Simulation summary

| Compound | Space group | Theory | Density of states within about 0.2 eV of the Fermi level [states/eV per atom] | Mean Fermi velocity [10⁵ m/s] |
|---|---|---|---|---|
| NbRu2Ni | P4/mmm | r2SCAN+rVV10 | 0.791 | 4.455 |
| CuNiP | F-43m | WC | 0.561 | 6.583 |